Simulation summary

r²SCAN+rVV10 predicts that a surface Al atom (bonded to 3 N, and to C of the adsorbate; 1.8 Å below the adsorbate-free surface's top heavy atom) beside reacted ZnEt2 (split into C2H5Zn (on F) and C2H5 (on Al)) on AlN (0001) face with adsorbed fluorine (F/top-layer Al atomic ratio = 0.75) (adsorbed at an areal density of 1.00/nm²) (remark: the slab has an unscreened polarization field; other products may be lower) has a shortest bond length Al-N of 1.85 Å, a longest bond length Al-N of 1.88 Å and a bond length Al-C (to the adsorbate) of 2.36 Å.